According to DFT-HSE06, Zr_Ti in hexagonal TiCu2 [P6/mmm, No. 191] (substituted fraction x = 1/9) has a substitution energy E_sub of -0.1 eV.
At the HISS level, a (010)-oriented monoclinic Y3Pt2Ni surface [P2_1/m, No. 11] (film 8.7 angstroms in thickness) shows a calculated energy gap of 0.0 eV.
At the HSE12s level, a (10-11)-oriented rhombohedral WPd4 surface [R-3m, No. 166] (film 4.8 angstroms in thickness) shows an electron work function of 4.7 eV.
According to MS1, SrZnO2 [Cmcm] has a CBM effective mass of 0.32 m₀.
According to DFT-r2SCAN, Na_Sr in orthorhombic Sr2SnO4 [Cmce, No. 64] (substituted fraction x = 1/8) has a unit-cell edge length a of 5.728 Å, a unit-cell parameter b of 12.56 Å, a lattice parameter c of 5.774 Å, an average distance from the dopant site to its 8 nearest neighbors of 2.781 Å and a relative change in volume per atom of -0.146 %.
According to DFT-r2SCAN, the (11-20) surface of Ti4GaC2Se [P-6m2] (6.3 Å film) has an electron work function of 3.6 eV.
According to PBEsol+D3(BJ), a (100)-oriented tetragonal Cs2TeCl4Br2 surface [I4/mmm, No. 139] (film 15.1 angstroms in thickness) (remark: doubtful: it includes the strain energy of another functional's geometry) has a surface formation energy of 0.2 J m⁻².
According to PBEsol+U, tetragonal AgZnVO4 [I-4, No. 82] has a calculated min. direct gap of 2.729 eV.
At the DFT-HSE06 level, a (110)-oriented orthorhombic HfTiNbSi6 surface [Imm2, No. 44] (film 9.1 angstroms in thickness) shows an electronic density of states near the Fermi level (within about 0.2 eV) of 0.386 states/eV per atom.
At the DFT-PBEsol level, tetragonal NbOBr3 [P-42_1m, No. 113] shows a calculated width of the largest electronic gap close to EF of 1.948 eV and a calculated energy gap between occupied and unoccupied states of 1.948 eV.
At the PBEsol+DMFT level, tetragonal V2Co2PtNi3 [I4mm, No. 107] shows a max. long-lived d moment (PM state) of 1.162 μ_B, a largest instantaneous d-electron local moment of 1.892 μ_B and a quasi-particle mass in units of the bare band mass of 2.681.
According to DFT (LDA), a (101)-oriented tetragonal FeIn2S4 surface [I-42m, No. 121] (film 14.8 angstroms in thickness) has an electronic density of states near the Fermi level (within about 0.2 eV) of 0.419 states/eV per atom, a spin polarisation near the Fermi level of -99.76 % and a maximum site-projected spin moment of 3.008 μ_B.
According to r2SCAN+SOC, a (100)-oriented tetragonal SrRhGe3 surface [I4mm, No. 107] (film 4.4 angstroms in thickness) has an electron work function of 3.9 eV.
According to DFT-PBEsol, tetragonal MoIr2Co [I4/mmm, No. 139] has a min. optical phonon freq. at Γ (imag. as negative) of 133.6 cm^-1.
According to PET-OMat-S (machine-learned potential), monoclinic Y4Co2InGa3 [Cm, No. 8] has a Hill shear modulus of 22.67 GPa, an E_VRH of 61.34 GPa, a maximum phonon frequency at Γ (simulation cell) of 200.9 cm^-1, a Poisson's ratio νH in the Hill approximation of 0.353, a polycrystalline longitudinal elastic wave velocity vl of 4.005 km s⁻¹ and a vt (polycrystal) of 1.911 km s⁻¹.
According to optPBE-vdW, Ru_Ca in tetragonal CaWO4 [I4_1/a, No. 88] (substituted fraction x = 1/8) has a total spin moment ms of the cell of 4.001 μ_B and a maximum site-projected spin moment of 3.271 μ_B.
At the DFT-r2SCAN level, the (100) surface of Pd7Cu5 [C2/m] (7.2 Å film) (remark: doubtful: the cells may differ in a second way, such as a distortion that only some of them made, so their differences needn't come from the stated change) shows an electronic density of states near the Fermi level (within about 0.2 eV) of 1.341 states/eV per atom.
According to r2SCAN+rVV10, Li_Pd in hexagonal Pd3Au3Ga2 [P-62m, No. 189] (substituted fraction x = 1/9) has an electronic density of states near the Fermi level (within about 0.4 eV) of 0.351 states/eV per atom.
At the DFT-r2SCAN level, a (10-11)-oriented rhombohedral AuAg4 surface [R-3m, No. 166] (film 4.9 angstroms in thickness) shows an electron work function of 4.5 eV.
At the MACE-MPA-0 (machine-learned potential) level, a (010)-oriented orthorhombic LuPtAl surface [Pnma, No. 62] (film 8.7 angstroms in thickness) shows a surface formation energy of 1.4 J m⁻².
At the DFT-PBEsol level, Zn_Pt^0 (site 1 of 3) in orthorhombic Pt5Zn3 [Cmmm, No. 65] (32-atom cell, Pt-rich growth conditions) shows an E_f of 0.3 eV.
At the DFT-HSE06 level, tetragonal MgHf2Ga9 [P4/mmm, No. 123] shows an electronic density of states near the Fermi level (within about 0.4 eV) of 0.356 states/eV per atom.
At the SevenNet-l3i5 (machine-learned potential) level, a (010)-oriented monoclinic La6PAs5 surface [C2/m, No. 12] (film 6.5 angstroms in thickness) shows a surface formation energy of 1.1 J m⁻².
According to PBEsol+DMFT, V_Hf^0 (site 1 of 2) in tetragonal Hf3TaFe4 [P4/mmm, No. 123] (32-atom simulation cell) has a max. long-lived d moment (PM state) of 0.453 μ_B and a largest instantaneous d-electron local moment of 1.760 μ_B.